Computed values

According to DFT-r2SCAN, amorphous 60In2O3–40SnO2 (mol%) (remark: a learned potential made the glass) has a total dielectric constant (electronic + ionic) of 16.3. According to DFT-r2SCAN, a-Si0.92B0.08O0.621N0.893 (remark: a learned potential made the glass) has a total dielectric constant (electronic + ionic) of 6.44. At the DFT-r2SCAN level, amorphous 59.4SiO2–14.3Al2O3–26.3ZrO2 (mol%) (remark: a learned potential made the glass) shows a total dielectric constant (electronic + ionic) of 7.17. At the DFT-r2SCAN level, amorphous B53Al35Y12 oxide (remark: a learned potential made the glass) shows a total dielectric constant (electronic + ionic) of 7.38. According to DFT-r2SCAN, a-Si0.93Zr0.07O0.819N0.787 (remark: a learned potential made the glass) has a total dielectric constant (electronic + ionic) of 7.18. At the DFT-r2SCAN level, amorphous 47SnO2–33ZnO–20WO3 (mol%) (remark: a learned potential made the glass) shows a total dielectric constant (electronic + ionic) of 13.3. According to DFT-r2SCAN, amorphous 78SnO2–18.9In2O3–3Ga2O3 (mol%) (remark: a learned potential made the glass) has a total dielectric constant (electronic + ionic) of 14.2. According to DFT-r2SCAN, amorphous 63HfO2–37BaO (mol%) (remark: a learned potential made the glass) has a total dielectric constant (electronic + ionic) of 16.5. According to DFT-r2SCAN, a-Sn5Se95 (remark: a learned potential made the glass) has a total dielectric constant (electronic + ionic) of 10.2. According to DFT-r2SCAN, a-Ge7Se69S24 (remark: a learned potential made the glass) has a total dielectric constant (electronic + ionic) of 7.03. At the DFT-r2SCAN level, a-Ge22Se47Te31 (remark: a learned potential made the glass) shows a total dielectric constant (electronic + ionic) of 17.1. According to DFT-r2SCAN, amorphous 76.4Al2O3–6.6Ta2O5–11.3HfO2–5.7La2O3 (mol%) (remark: a learned potential made the glass) has a total dielectric constant (electronic + ionic) of 11.4.